Computed values

With rev-vdW-DF2, we obtain for an antiparallel bilayer of SnS2 on HfS2 midway between AbC AcB and AbC BaC stacking (sites lettered from the bottom, anions in capitals, strained to a common lattice) (remark: not checked against measurements; sensitive to the choice of valence shells) an energy referenced to the AbC AcB stacking order of 19.43 meV per unit cell and an interlayer distance between facing atomic planes of 3.097 Å. With r2SCAN, we obtain for an O atom (bonded to 1 In, 1 Ga and 1 Zn; 3.00 Å from the defect) at an O vacancy (charge +2; the missing O was bonded to 2 In and 1 Ga; nearest metals In at 2.5 Å, In at 2.6 Å, Ga at 2.6 Å, Ga at 3.2 Å and Zn at 3.2 Å) in a-InGaZnO4 obtained at a quenching rate of 3 K ps⁻¹ (remark: such values missed their lab check; a learned potential made the glass) a ¹⁷O QCC (C_Q) of 6.17 MHz and a quadrupolar asymmetry of 0.43. With r2SCAN on r2SCAN+rVV10 geometries, we obtain for an F atom (bonded to H) of gaseous hydrogen fluoride (HF) (isolated molecule) an atoms-in-molecules (AIM) charge on F in the ground state of -1.00 e and a Bader charge on F in the core-hole state, including the charge of the hole of 0.00 e. With ωB97M-V//ωB97X-D3(BJ), we obtain for gaseous RuCl2 (name: ruthenium dichloride) (remark: not checked against measurements) a vertical ionisation energy (VIE) of 10.28 eV, an IP_ad of 9.78 eV, a vertical electron affinity (VEA) of 2.65 eV, an EA_adiab of 2.74 eV and an anion vertical detachment energy of 2.80 eV. With r2SCAN+rVV10, we obtain for one CH4 molecule in Si4O5N2 glass (lowest-energy site in one cell, centered 2.84 Å from the nearest atom of the pristine glass, shortest contact H–O 2.54 Å) (remark: not checked against measurements; a learned potential made the glass) an incorporation energy relative to the isolated gas species (negative if bound) of -0.10 eV and a solution-energy zero-point correction ΔE_ZPE of 0.09 eV. With r2SCAN, we obtain for As-site Ge in ZB gallium arsenide (defect charge of -1) a shortest Ge–Ga distance around Ge (×4) of 2.40 Å and a stretching force constant between germanium and each of its 4 nearest gallium atoms of 7.6 eV/Å². Calculations on the gas-phase reaction InMe2(iBu) → InHMe2 + Me2C=CH2 with CCSD(T)//PBE0-D3(BJ) (remark: not checked against measurements) yield a ΔH‡ (298 K), one step of 133.1 kJ/mol. With LAK on r2SCAN geometries, we obtain for an O atom (bonded to 2 Ga and 1 Zn at 1.84 to 1.97 Å) in amorphous 1:3:6 indium-gallium-zinc oxide (sample 3, generated by quenching, no defect introduced) (remark: such values missed their lab check; a learned potential made the glass) a ¹⁷O QCC (C_Q) of 5.00 MHz. With HSE06 on r2SCAN geometries, we obtain for a Ga atom (bonded to 4 O at 1.80 to 1.94 Å) in amorphous 1:4:1 indium-gallium-zinc oxide (sample 1, generated by quenching, no defect introduced) (remark: such values missed their lab check; a learned potential made the glass) a ⁷¹Ga C_Q of 18.8 MHz. With r2SCAN, we obtain for Si (silicon) in Fd-3m (stretched along [111], otherwise unconstrained) a σ_true at 15% tensile strain of 20.6 GPa, a σ_true at 17.5% tensile strain of 21.4 GPa, a σ_true at 20% tensile strain of 21.3 GPa and a σ_true at 22.5% tensile strain of 20.5 GPa. With rev-vdW-DF2//r2SCAN+rVV10, we obtain for the reaction MoCl5 → MoCl4* + Cl* at a full inhibitor layer of CF3C2H4SH (bound by CF3C2H4SH + OH* → C3H4SF3* + H2O; 2.7 per nm²) on amorphous Al2O3 with 7.2 OH per nm² (1.11 nm² cell) (remark: not checked against measurements; from a constrained structure, not a true saddle; one patch of a glass that a learned potential made; the slab has a lower form) a transition-state energy referenced to the reactants at infinite separation of -0.16 eV, an activation energy E_a referenced to the adsorbed state of 1.52 eV and a change in transition-state energy on inhibition, inhibited minus uninhibited, most favourable site on each surface of 1.26 eV. Calculations on the etch step (*O)3Si(CH3) + HF(g) + NH3(g) → (*O)2SiF(CH3) + *OH + NH3(g) (HF breaking the Si-O back bond, with NH3 as the proton's relay) on amorphous SiO2 slab with 4.1 Si-bound CH3 groups per nm² of surface (at the silicon atom originally bound to oxygen at 1.62, 1.64 and 1.67 Å and to carbon at 1.85 Å, with the 1.62 Å bond being cleaved, 1.45 nm² slab model) with HSE06-D3(BJ)//r2SCAN+rVV10 with a ωB97M-V cluster correction (remark: r2SCAN+rVV10 missed its lab check on barriers; a better way to the gas may need less; may include the release of crowding strain; one patch of a glass that a learned potential made; one site of one small amorphous model) yield an overall activation barrier including desorption (largest uphill energy difference from any state to a later one) of 0.91 eV. Calculations on a vacuum-separated ZrO2 (100) slab containing 6 cation layers and constructed from the monoclinic structure (space group P21/c) (adsorbate density 2 H2O/28 Å² on each face) with one-shot HSE06 on r2SCAN+rVV10 orbitals and geometries (remark: not checked against measurements) yield a formation energy relative to monoclinic P21/c bulk and gas-phase H2O at 0 K of -4.9 meV per cation. Calculations on Sb in place of one Ru atom 3.0 Å below the Ru(10-10) surface with rev-vdW-DF2 (remark: this method missed its lab check on pure metals) yield a substitution energy of Sb for Ru (Sb referenced to gas-phase SbH3 minus 3/2 H2, Ru to solid Ru) of -0.22 eV and an E_seg (vs. equivalent site 4.6 Å deep, negative when this site is preferred) of 0.20 eV. With ωB97M-V//ωB97X-D3(BJ), we obtain for the gas-phase dissociation SH(NMe2)⁺ → SH + NMe2⁺ (remark: not checked against measurements; a ground state's spin is unsure; the ion is taken intact, though it has a lower isomer) a reaction energy for dissociation at 0 K of 3.58 eV. Calculations on iridium cluster (n = 5) on a graphene support (lowest-energy flat-lying configuration) with r2SCAN+rVV10 (remark: the flat form isn't level) yield a shortest Ir-Ir distance in the cluster of 2.44 Å, a distance to the nearest surface C atom of 2.08 Å, a Bader net charge on the supported cluster (positive = electron-deficient) of 0.44 e, a Hirshfeld-partitioned net spin moment on the supported cluster of 4.7 Bohr magnetons and a metal–support adhesion energy of the whole cluster, with the free cluster held in its adsorbed shape (positive if bound) of 1.57 eV. Calculations on a vacancy of S in free-standing monolayer 1T-HfS2 with rev-vdW-DF2 (remark: depends on the cell's size; not checked against measurements) yield a q = 0 formation energy w.r.t. α-S of 3.30 eV, an E_f (q = 0, Hf-rich) of 0.94 eV and an E_f (q = 0, S-rich) of 3.30 eV. With HSE06, we obtain for LuRh3B2 (lutetium rhodium boride) in P6/mmm (remark: not checked against measurements) a Sharvin conductance per unit area through the (0001) plane of 0.982 ×10¹⁵ S/m², a Sharvin conductance per unit area through the (10-10) plane of 0.317 ×10¹⁵ S/m², a Sharvin conductance per unit area through the (11-20) plane of 0.322 ×10¹⁵ S/m², a Sharvin conductance per unit area through the (10-11) plane of 0.839 ×10¹⁵ S/m² and an orientation-averaged ballistic conductance per unit area of 0.600 ×10¹⁵ S/m². Calculations on Zr on In's site next to a vacancy of In in bixbyite In2O3 in Ia-3 (charge -2, on the In site with 6 O at 2.18 Å and the In site with 6 O at 2.13 to 2.23 Å, atom: Zr with 6 O at 1.98 to 2.26 Å, part of the defect) with HSE06 ΔSCF on r2SCAN geometries (remark: such values missed their lab check, which had only other elements) yield a Zr 3d binding energy minus that of zirconium substituting for indium in charge state +1 of -1.37 eV. Calculations on the (310) surface of Ta in Im-3m (unreconstructed, vicinal to (110)) with LDA on rescaled PBEsol geometries (remark: not checked against measurements) yield a work function Φ of 4.11 eV. Experimentally, Ta (Im-3m) has a work function of 4.12 eV (mean of several measurements). Calculations on gaseous As2H4 (name: diarsane) with ωB97X-D3(BJ) yield a ZPE correction of 0.874 eV, a smallest harmonic wavenumber of 69 cm-1 and an ω_max (harmonic) of 2262 cm-1. With ωB97M-V//ωB97X-D3(BJ), we obtain for gaseous SiH(CH3)2 a lowest-energy spin multiplicity of 2. Calculations on the reaction TiI4(g) + 8 SiH3Cl(g) → TiSi2(s) + 4 SiCl2(g) + 2 SiI2(g) + 12 H2(g) with ωB97M(2) with measured sublimation enthalpies and rev-vdW-DF2's formation energy of the solid (remark: the same calculation in ωB97M-V missed its lab check) yield a heat of reaction at 298 K (ΔH) of 8.22 eV. Calculations on N* on Ir(111) with 7.8 pre-adsorbed CH* per nm² (surface cell area 1.03 nm²) with r2SCAN+rVV10//rev-vdW-DF2 (remark: the same calculation in rev-vdW-DF2 missed its lab check on clean surfaces) yield a formation energy relative to NH3(g) and H2(g) of 1.30 eV and a weakening of adsorption relative to the clean surface (positive if weaker) of 0.78 eV.